Simulation summary

free-standing La₂O₃ (0001) thin film of 4 cation layers (hexagonal, P-3m1), indexed on a 3.9 × 3.9 × 6.1 Å cell, 2×2 cell, with 3 HCl taken up on each face per 53 Å² cell by r2SCAN on r2SCAN+rVV10 geometries (remark: not checked against measurements; the film left that phase as it relaxed, and what it became depends on the search; the phase may yet survive in DFT; sensitive to the arrangement of H) → magnitude of the difference between its faces' vacuum levels 0.10 eV
anatase TiO₂ (100) (bulk I41/amd, free-standing slab, 8 cation layers), 2×1 cell, with 4 NH3 taken up on each face per 72 Å² cell by LDA on r2SCAN+rVV10 geometries (remark: not checked against measurements; sensitive to the arrangement of H) → magnitude of the difference between its faces' vacuum levels 0.00 eV